Within LAK on r²SCAN geometries, a Ga atom (neighbours O at 1.84, 1.85, 1.87 and 1.88 Å; nearest metal In at 3.00 Å; 2.71 Å from the defect) at interstitial H (charge 0; as H on metal; nearest metals In at 2.2 Å, Ga at 2.7 Å, Ga at 2.9 Å, Zn at 3.0 Å and Zn at 3.0 Å) in amorphous In-Ga-Zn oxide (In:Ga:Zn = 1:3:2) (remark: a learned potential made the glass; the isotropic part lacks core polarization; this form is never the stable one in HSE06) is found to have a ⁶⁹Ga isotropic HFC constant of -22.6 MHz, a smallest-magnitude principal component of the ⁶⁹Ga HFC tensor of -21.8 MHz, a principal ⁶⁹Ga hyperfine coupling constant of intermediate magnitude of -22.4 MHz and a largest-magnitude principal component of the gallium-69 hyperfine interaction of -23.6 MHz. Within r2SCAN, a Ga atom (neighbours O at 1.87, 1.93, 1.98 and 2.02 Å; H at 1.79 Å; nearest metal Ga at 2.83 Å; 1.74 Å from the defect) at an O vacancy holding one H (charge 0; as H on metal; the missing O was bonded to 3 Ga; nearest metals Ga at 1.7 Å, Ga at 1.7 Å, Ga at 2.0 Å, Ga at 3.3 Å and Zn at 3.4 Å) in amorphous Ga-Zn oxide (Ga:Zn = 2:1) (remark: not checked against measurements; a learned potential made the glass; this method's Ga and In couplings were 30 to 70% too small in two measured radicals; the isotropic part lacks core polarization; this form is never the stable one in HSE06) is found to have a ⁶⁹Ga isotropic HFC constant of 100 MHz, a smallest-magnitude principal component of the ⁶⁹Ga HFC tensor of 85.0 MHz, a principal ⁶⁹Ga hyperfine coupling constant of intermediate magnitude of 87.0 MHz and a largest-magnitude principal component of the gallium-69 hyperfine interaction of 128 MHz. Within r2SCAN, a Ga atom (neighbours O at 1.78, 1.85, 1.86 and 1.88 Å; nearest metal Ga at 3.05 Å; 2.3 Å from the defect) at an O vacancy holding two H (charge +1; as unbonded H and H on metal; the missing O was bonded to 3 Ga; nearest metals Ga at 1.7 Å, Ga at 2.1 Å, Ga at 2.5 Å, Ga at 3.0 Å and Ga at 3.4 Å) in amorphous Ga-Zn oxide (Ga:Zn = 5:1) (remark: a learned potential made the glass; this method's Ga and In couplings were 30 to 70% too small in two measured radicals; the isotropic part lacks core polarization; this form is never the stable one in HSE06) is found to have a ⁶⁹Ga isotropic HFC constant of -111 MHz, a smallest-magnitude principal component of the ⁶⁹Ga HFC tensor of -106 MHz, a principal ⁶⁹Ga hyperfine coupling constant of intermediate magnitude of -112 MHz and a largest-magnitude principal component of the gallium-69 hyperfine interaction of -114 MHz. A Ga atom (neighbours O at 1.88, 1.94, 2.08 and 2.31 Å; nearest metal Ga at 2.99 Å; 1.89 Å from the defect) with the most spin in its sphere at an O vacancy (charge +1; the missing O was bonded to 3 Ga; nearest metals Ga at 1.9 Å, Ga at 2.3 Å, Ga at 2.9 Å, Ga at 3.2 Å and Ga at 3.5 Å) in amorphous form of Ga$_2$O$_3$ was studied in HSE06 on r²SCAN geometries (remark: not checked against measurements; a learned potential made the glass; this method's Ga and In couplings were 30 to 70% too small in two measured radicals; the isotropic part lacks core polarization; this form is never the stable one in HSE06), where its ⁶⁹Ga isotropic HFC constant equals 4163 MHz, its smallest-magnitude principal component of the ⁶⁹Ga HFC tensor equals 4085 MHz, its principal ⁶⁹Ga hyperfine coupling constant of intermediate magnitude equals 4086 MHz and its largest-magnitude principal component of the gallium-69 hyperfine interaction equals 4320 MHz. A Ga atom (neighbours O at 1.88, 1.89, 1.89, 1.93 and 2.06 Å; nearest metal Ga at 2.97 Å; 4.84 Å from the defect) at an O vacancy (charge +1; the missing O was bonded to 3 Ga; nearest metals Ga at 1.8 Å, Ga at 2.2 Å, Ga at 2.4 Å, Ga at 3.4 Å and Ga at 3.5 Å) in amorphous InGaO_x (In/Ga = 1/5) was studied in LAK on r²SCAN geometries (remark: not checked against measurements; a learned potential made the glass; the isotropic part lacks core polarization; this form is never the stable one in HSE06), where its ⁶⁹Ga isotropic HFC constant equals 16.4 MHz, its smallest-magnitude principal component of the ⁶⁹Ga HFC tensor equals 14.6 MHz, its principal ⁶⁹Ga hyperfine coupling constant of intermediate magnitude equals 15.2 MHz and its largest-magnitude principal component of the gallium-69 hyperfine interaction equals 19.5 MHz. Within r2SCAN, the metal with the most spin at an O vacancy (charge +1) in reduced-density amorphous InGaZnO$_4$ (ρ = 4.75 g cm⁻³) (remark: not checked against measurements; a learned potential made the glass; this method's Ga and In couplings were 30 to 70% too small in two measured radicals; the isotropic part lacks core polarization; such forms are almost never the stable ones) is found to have an isotropic ⁶⁹Ga hyperfine coupling (mean over 11 sites where that is Ga) of 1501 MHz, an isotropic ⁶⁹Ga hyperfine coupling (lowest of 11 sites where that is Ga) of 932 MHz, an isotropic ⁶⁹Ga hyperfine coupling (highest of 11 sites where that is Ga) of 2964 MHz and a scatter (1σ) of the isotropic ⁶⁹Ga hyperfine coupling (over 11 sites where that is Ga) of 666 MHz. Within r2SCAN, a Ga atom (neighbours O at 1.86, 1.88, 2.14, 2.14 and 2.33 Å; nearest metal Ga at 2.68 Å; 3.41 Å from the defect) at an O vacancy holding one H (charge 0; as H on metal; the missing O was bonded to 2 Ga; nearest metals Ga at 1.8 Å, Ga at 2.5 Å, Zn at 2.7 Å, Ga at 2.8 Å and Zn at 3.0 Å) in a-InGaZnO (In:Ga:Zn = 1:4:1) (remark: not checked against measurements; a learned potential made the glass; this method's Ga and In couplings were 30 to 70% too small in two measured radicals; the isotropic part lacks core polarization; this form is never the stable one in HSE06) is found to have a ⁶⁹Ga isotropic HFC constant of 594 MHz, a smallest-magnitude principal component of the ⁶⁹Ga HFC tensor of 568 MHz, a principal ⁶⁹Ga hyperfine coupling constant of intermediate magnitude of 573 MHz and a largest-magnitude principal component of the gallium-69 hyperfine interaction of 640 MHz. Within HSE06 on r²SCAN geometries, a Ga atom (neighbours O at 1.82, 1.84 and 1.88 Å; nearest metal Ga at 2.72 Å; 2.82 Å from the defect) with the most spin in its sphere at an O vacancy holding one H (charge 0; as H on metal; the missing O was bonded to 1 Ga and 3 Zn; nearest metals Ga at 1.8 Å, Zn at 1.9 Å, Zn at 2.4 Å, Zn at 2.7 Å and Ga at 2.9 Å) in a-InGaZnO (In:Ga:Zn = 1:3:6) (remark: not checked against measurements; a learned potential made the glass; it may ionize in a larger cell; this method's Ga and In couplings were 30 to 70% too small in two measured radicals; the isotropic part lacks core polarization; this form is never the stable one in HSE06) is found to have a ⁶⁹Ga isotropic HFC constant of 1377 MHz, a smallest-magnitude principal component of the ⁶⁹Ga HFC tensor of 1324 MHz, a principal ⁶⁹Ga hyperfine coupling constant of intermediate magnitude of 1329 MHz and a largest-magnitude principal component of the gallium-69 hyperfine interaction of 1478 MHz. Within r2SCAN, the metal with the most spin at an O vacancy (charge +1) in amorphous InGaO_x (In/Ga = 1/2) (remark: not checked against measurements; a learned potential made the glass; this method's Ga and In couplings were 30 to 70% too small in two measured radicals; the isotropic part lacks core polarization; such forms are almost never the stable ones; some sites may ionize in a larger cell) is found to have an isotropic ⁶⁹Ga hyperfine coupling (highest of 19 sites where that is Ga) of 3832 MHz and a scatter (1σ) of the isotropic ⁶⁹Ga hyperfine coupling (over 19 sites where that is Ga) of 781 MHz. A Ga atom (neighbours O at 1.82, 1.86, 1.94 and 2.20 Å; nearest metal Zn at 2.92 Å; 1.7 Å from the defect) at an O vacancy (charge +1; the missing O was bonded to 1 In and 2 Ga; nearest metals Ga at 1.7 Å, Ga at 1.9 Å, In at 2.6 Å, Ga at 3.1 Å and Zn at 3.4 Å) in a-InGaZnO (In:Ga:Zn = 2:1:2) was studied in LAK on r²SCAN geometries (remark: not checked against measurements; a learned potential made the glass; the isotropic part lacks core polarization; this form is never the stable one in HSE06), where its ⁶⁹Ga isotropic HFC constant equals 819 MHz, its smallest-magnitude principal component of the ⁶⁹Ga HFC tensor equals 773 MHz, its principal ⁶⁹Ga hyperfine coupling constant of intermediate magnitude equals 775 MHz and its largest-magnitude principal component of the gallium-69 hyperfine interaction equals 910 MHz. Within r2SCAN, a Ga atom (neighbours O at 1.85, 1.86 and 1.88 Å; nearest metal Zn at 2.87 Å; 1.78 Å from the defect) with the most spin in its sphere at an O vacancy (charge +1; the missing O was bonded to 1 In, 1 Ga and 2 Zn; nearest metals Ga at 1.8 Å, Zn at 2.0 Å, In at 2.5 Å, Zn at 2.6 Å and Ga at 3.2 Å) in amorphous In-Ga-Zn oxide (In:Ga:Zn = 1:1:4) (remark: not checked against measurements; a learned potential made the glass; this method's Ga and In couplings were 30 to 70% too small in two measured radicals; the isotropic part lacks core polarization; this form is never the stable one in HSE06) is found to have a ⁶⁹Ga isotropic HFC constant of 1461 MHz, a smallest-magnitude principal component of the ⁶⁹Ga HFC tensor of 1398 MHz, a principal ⁶⁹Ga hyperfine coupling constant of intermediate magnitude of 1400 MHz and a largest-magnitude principal component of the gallium-69 hyperfine interaction of 1586 MHz. Within HSE06 on r²SCAN geometries, a Ga atom (neighbours O at 1.83, 1.91 and 1.93 Å; nearest metal Ga at 3.02 Å; 2.03 Å from the defect) with the most spin in its sphere at an O vacancy holding one H (charge 0; as H on metal; the missing O was bonded to 1 Ga and 3 Zn; nearest metals Ga at 2.0 Å, Zn at 2.0 Å, Zn at 2.3 Å, Zn at 2.6 Å and Ga at 3.5 Å) in amorphous Ga-Zn oxide (Ga:Zn = 1:2) (remark: not checked against measurements; a learned potential made the glass; this method's Ga and In couplings were 30 to 70% too small in two measured radicals; the isotropic part lacks core polarization; this form is never the stable one in HSE06) is found to have a ⁶⁹Ga isotropic HFC constant of 3214 MHz, a smallest-magnitude principal component of the ⁶⁹Ga HFC tensor of 3141 MHz, a principal ⁶⁹Ga hyperfine coupling constant of intermediate magnitude of 3141 MHz and a largest-magnitude principal component of the gallium-69 hyperfine interaction of 3359 MHz.